KNaH2SeS (Pm) by PET-OMat-S+D3(BJ) (machine-learned potential) (remark: doubtful: the cell and its end members may not have kept one structure) => energy of mixing from KNaH2S2 and KNaH2Se2 in the Pm structure 5.991 meV/atom